DFT results

formula; symmetry; system; method; remark; result
polar orthorhombic (Pca21) HfO2 with Sr on 6.25% of the cation sites and compensating vacancies on 3.12% of the O sites; -; (111) film at +2% biaxial strain, one quasi-random Hf30Sr2O62 cell, uniform polarization reversal with oxygen crossing the cation planes, through Pbcm; DFT (LDA); "not checked against measurements; the polar phase is strongly distorted"; "ferroelectric switching barrier 153.5 meV per formula unit; relative energy of the reversed state (initial state = 0, dopants not redistributed) 5.6 meV per formula unit; half the switched polarization along c 71.7 μC cm⁻²"
one F atom replacing one O atom in amorphous In-Ga-Zn oxide (In:Ga:Zn atomic ratio 1:3:2); -; O site with Ga–O = 1.89 Å and Zn–O = 1.99, 1.99, 2.00 Å before defect formation, EF = E_CBM, chemical potentials from ½F₂ and ½O₂; DD-PBE0; "a learned potential made the glass; not checked against measurements; one site in one model"; formation energy in charge state +1 -0.24 eV
amorphous SiO₂ surface with a coverage of 4.1 OH/nm²; -; etch step (*O)3SiF + HF(g) + MeOH(g) → (*O)2SiF2 + *OH + CH3OH(g) (HF breaking the Si-O back bond, with MeOH as the proton's relay), fourfold-coordinated Si, initially 1.58 Å from F and 1.60/1.61/1.63 Å from its O neighbors, 1.63 Å bond dissociates, 1.45 nm² simulation cell; r2SCAN+rVV10; "one patch of a glass that a learned potential made; one site of one small amorphous model; the reference surface relaxed to a lower form; the surface is metastable, as it has a lower form"; "calculated Eg of the thin slab before reaction, surface states included 6.22 eV; calculated electronic gap of the thin product slab (surface states included, no gas-phase products present) 6.33 eV"
(11-20) facet of α-AlF₃; -; ligand transfer F* + Hacac → acac* + HF, which hands acac to a top Al atom (originally bonded to 5 F), lateral cell area of 1.39 nm²; RPBE//r2SCAN+rVV10; not checked against measurements; "energy of adsorption before the reaction step (negative if bound) -0.96 eV; ΔE_rxn (separated reactants → adsorbed products, before desorption) -0.89 eV; ΔE_rxn (separated reactants → separated products, lowest-energy surface configuration found) -0.62 eV"
amorphous 2:3:1 indium-gallium-zinc oxide; -; "Ga atom (bonded to 4 O; 3.86 Å from the defect) at an O vacancy (charge +2; the missing O was bonded to 1 In and 2 Ga; nearest metals Ga at 2.0 Å, In at 2.0 Å, Ga at 3.0 Å, Ga at 3.1 Å and Ga at 3.5 Å)"; LAK on r2SCAN geometries; "such values missed their lab check; a learned potential made the glass"; ⁷¹Ga NMR quadrupolar coupling parameter C_Q 26.8 MHz
sinoite (disilicon dinitride oxide); -; complex formed by a nitrogen-on-oxygen antisite and a nitrogen-on-oxygen antisite, charge +1, spin 1/2, about Cs symmetry, nucleus: N with 3 Si at 1.70 to 1.73 Å, 2.75 Å from the atom with the most spin, mean of 2 alike; r2SCAN on HSE06 geometries; in a test radical the isotropic part was over 25% off the all-electron value; "isotropic part of the nitrogen-14 hyperfine tensor 3.21 MHz; axial part b of the ¹⁴N hyperfine interaction (A∥ = a_iso + 2b) 1.15 MHz"
cubic Sc2O3; Ia-3; Zr on Sc's site next to a vacancy of O, in its lowest form at each charge; hybrid DFT (HSE06); not checked against measurements; "formation energy change ΔE_form at the VBM for defect charge -1 and a -1.5% hydrostatic change in cell volume 66 meV; formation energy change ΔE_form at the VBM for defect charge -1 and a +1.5% hydrostatic change in cell volume -70 meV; change in defect formation energy at -2% biaxial strain in the (001) plane, most favorable orientation, charge state -1, Fermi level at the VBM -47 meV; change in defect formation energy at +2% biaxial strain in the (001) plane, most favorable orientation, charge state -1, Fermi level at the VBM -241 meV; change in defect formation energy at -1% strain under uniaxial stress along [110] for charge state -1, most favorable orientation, Fermi level at the VBM -12 meV; change in defect formation energy at +1% strain under uniaxial stress along [110] for charge state -1, most favorable orientation, Fermi level at the VBM -59 meV"
ScF₃(100) at its fivefold site; -; ligand transfer F* + HI → I* + HF, which hands I to a top Sc atom (originally bonded to 5 F), lateral cell area of 1.62 nm²; ωB97M-V//r2SCAN+rVV10; not checked against measurements; "E_rxn, isolated reactants to isolated products -0.05 eV; ΔE_rxn (separated reactants → adsorbed products, before desorption) -0.26 eV; desorption energy of the product molecule 0.21 eV"
monoclinic HfO2; P21/c; Lu on Hf's site next to interstitial Cu, charge +1, spin 1/2, about C1 symmetry, nucleus: Hf with 7 O at 2.05 to 2.24 Å and 1 Cu at 2.55 Å, 2.55 Å from the atom with the most spin; r2SCAN on HSE06 geometries; "hardly checked against measurements for such a metal; the isotropic part lacks core polarization"; "A_iso(¹⁷⁷Hf) -6.25 MHz; ¹⁷⁷Hf anisotropic hyperfine parameter b (A∥ = a + 2b) -0.32 MHz"
amorphous Al₂O₃ with a surface OH density of 7.2 nm⁻²; -; Hf atom (bonded to O and 11 C, and to O of the surface) of intact adsorbed Hf(MeCp)2Me(OMe), adsorbed at a surface density of 0.45 × 10¹⁴ per cm²; r2SCAN ΔSCF on r2SCAN+rVV10 geometries; "its lab check passed, but had no case like this; one small patch, and a learned potential made the glass; the surface is metastable, as it has a lower form; its calibration, in a metal, may not carry over; a bond of the surface opens; less sure for a transition metal in a compound"; EB(Hf 4f7/2) (adsorbate-free surface E_vac = 0, calibrated to one experimental line) 20.77 eV
protonolysis reaction InH₂F(g) + H₂(g) → InH₃(g) + HF(g); -; -; ωB97X-D3(BJ); -; "molar activation entropy from infinitely separated reactants along the singlet reaction path at 1 bar and 298 K -114.2 J/(mol K); ZPE contribution to ΔH‡ relative to the separated reactants on the singlet surface 9.7 kJ mol⁻¹"
amorphous indium-zinc oxide (5:1 In:Zn); -; "O atom (bonded to 3 In; 3.27 Å from the defect) at an O vacancy (charge +2; the missing O was bonded to 3 In; nearest metals In at 2.3 Å, In at 2.4 Å, In at 2.4 Å, In at 3.2 Å and In at 3.5 Å)"; LAK on r2SCAN geometries; "such values missed their lab check; a learned potential made the glass"; C_Q(¹⁷O) 4.56 MHz
4H-silicon carbide; -; complex formed by a beryllium substitutional on silicon and a fluorine substitutional on carbon, 4H polytype, charge -1, on the C site with 4 Si at 1.89 Å and the Si site with 4 C at 1.89 to 1.90 Å, atom: Be with 3 C at 1.81 to 1.86 Å and 1 F at 1.93 Å, part of the defect; r2SCAN ΔSCF; such values missed their lab check, which had only other elements; Be 1s core-level binding energy shift relative to substitutional Be on the Si site in charge state -2 1.32 eV
RhCl(CO)₂* dissociation to Rh(CO)₂* + Cl* on CO/Rh(211) with 7.5 CO species/nm²; -; simulation cell of 1.07 nm² in the surface plane; rev-vdW-DF2; "this method missed its lab check on clean surfaces' barriers; any barrier to entering the layer is left out"; saddle-point energy with respect to the gaseous reactant -2.86 eV
amorphous phase of InGaZnO₄ (3 K/ps quench); -; "O atom (bonded to 1 In, 1 Ga and 1 Zn; 3.46 Å from the defect) at an O vacancy (charge 0; the missing O was bonded to 1 In, 1 Ga and 1 Zn; nearest metals Zn at 1.5 Å, In at 1.6 Å, Ga at 2.6 Å, Ga at 3.3 Å and In at 3.7 Å)"; LAK on r2SCAN geometries; "such values missed their lab check; a learned potential made the glass"; C_Q(¹⁷O) 5.40 MHz
aqueous cleavage of the Ge-O bond of Ge(GeH3)3-OH (a cluster model of germanium) by HF2⁻; -; plus 3 explicit H2O, etchant conc. 1 M, proceeding associatively; ωB97M-V/SMD//B3LYP-D4; this method missed its lab check; "relative Gibbs energy of intermediate 1 (adduct, 25 °C, separated reactants = 0) 38.7 kJ mol⁻¹; relative Gibbs energy of the adduct INT2 (25 °C, separated reactants as zero) 22.7 kJ mol⁻¹"
GaN (gallium nitride); -; complex formed by an iron substitutional on gallium and an oxygen substitutional on nitrogen, charge 0, spin 2, about Cs symmetry, nucleus: Ga with 4 N at 1.92 to 1.96 Å, 3.12 Å from the atom with the most spin, mean of 2 alike; PBEsol on HSE06 geometries; the isotropic part lacks core polarization; "A_iso(⁶⁹Ga) 12.9 MHz; Ga-69 dipolar hyperfine constant A_dip (A∥ = A_iso + 2A_dip) 1.05 MHz"
Si(111), with one OH on each top Si atom; -; reaction O-H* + SiH3(NiPr2) → O-SiH3* + HNiPr2 (first ligand exchange), periodic cell with a 1.15 nm² cross section; RPBE//r2SCAN+rVV10; not checked against measurements; "energy change on reactant adsorption (adsorbed minus separated) 0.46 eV; E(separated products) − E(separated reactants) -0.60 eV; energy of the adsorbed products relative to the separated reactants, prior to desorption -0.27 eV; desorption energy of the gaseous byproduct -0.32 eV"
amorphous indium-gallium oxide (1:1 In:Ga); -; "O atom (bonded to 2 In and 1 Ga; 3.34 Å from the defect) (the higher in coupling of 2 such) at an O vacancy with one H 3.4 Å away (charge -1; as H on metal; the missing O was bonded to 3 In and 1 Ga; the metals nearest to the vacant site are In at 1.5 Å, In at 2.0 Å, Ga at 2.2 Å, In at 3.3 Å and Ga at 3.6 Å)"; HSE06 on r2SCAN geometries; "such values missed their lab check; a learned potential made the glass; metals trap two of the electrons, and in HSE06 such forms are almost never as stable as charge +1"; C_Q(¹⁷O) 5.55 MHz
reaction Co(EtCp)2* → Co(EtCp)* + (EtCp)* on Co(0001); -; -; harmonic transition-state theory on r2SCAN+rVV10//rev-vdW-DF2; "the same calculation in rev-vdW-DF2 missed its lab check on barriers; its magnetic state may differ from rev-vdW-DF2's; the path may rise further; only an estimate, as no saddle converged"; "log10 of the forward rate coefficient in s⁻¹ at 200 °C -1.2; log10 of the forward rate coefficient in s⁻¹ at 300 °C 1.2; log10 of the forward rate coefficient in s⁻¹ at 400 °C 2.9; log10 of the backward rate constant in site⁻¹ s⁻¹ at 300 °C and unit coverages -12.3; log10 of the reaction probability per gas-surface collision at 300 °C -2.3"
otherwise clean GaP(001)-2×4 with mixed dimers; -; "reaction AsH3(g) + Cl* → AsH2* + HCl(g) (exchange with a surface group; the molecule's H atom bonds to the surface group's Cl atom, and the rest of the molecule stays on the surface) at a surface Ga atom, with H bonded to a neighboring P, cell area 2.36 nm²"; RPBE//r2SCAN+rVV10; "not checked against measurements; includes a rearrangement of the surface; that state lies past the path's highest saddle"; energy change on reactant adsorption (adsorbed minus separated) -0.21 eV
amorphous gallium-zinc oxide (1:5 Ga:Zn); -; O atom (bonded to 1 Ga and 3 Zn at 1.92 to 2.26 Å), quenched, defect-free, sample ID 6; r2SCAN with semicore states; "such values missed their lab check; a learned potential made the glass"; C_Q(¹⁷O) 5.68 MHz
fluorinated wurtzite ZnO(10-10), with 11.9 F per nm²; -; ligand transfer F* + CF3COOH → CF3COO* + HF, which hands CF3COO to a top Zn atom (originally bonded to 4 F and 1 O), 1.34 nm² cell; ωB97M-V//r2SCAN+rVV10; "r2SCAN+rVV10 missed its lab check on barriers; a lower path may exist; the barrier may be largely the molecule's release from another site; the saddle may be that of another motion; the surface is metastable, as it has a lower form"; "reaction barrier with respect to the adsorbed reactant 0.70 eV; relative energy of the transition state, with the separated reactants as zero -0.29 eV; barrier for the reverse step, starting from the adsorbed products 0.26 eV"
inward C diffusion at the δ-Ni₂Si(100) surface with Ni termination; -; with b < a < c, C loading of 1.9 atoms/nm², from the most stable site in the first 2.15 Å beneath the surface to the most stable site 2.15–4.3 Å beneath it; RPBE + harmonic transition-state theory on rescaled rev-vdW-DF2 geometries and vibrations; "not checked against measurements; the saddle leads to a state with a displaced host atom"; "log₁₀[k(200 °C)/s⁻¹] -1.3; log₁₀[k(300 °C)/s⁻¹] 1.2; log₁₀[k(400 °C)/s⁻¹] 2.9"